## orthorhombic LiFeH₄ [Cmmm, #65]
LDA results
magnetic moment: 0.29 Bohr magnetons per atom

## rhombohedral WRu₃ [R-3m, #166]
GGA-PBEsol results
average DOS within approximately ±0.2 eV of the Fermi level: 1.446 states/eV per atom
Fermi-surface average of v_F: 3.227 10⁵ m/s